First-principles data

DFT-LDA gives Re2Cr (space group P-3m1) (+1.2% biaxial strain in the (10-10) plane) a volume of 14 Å³ per atom.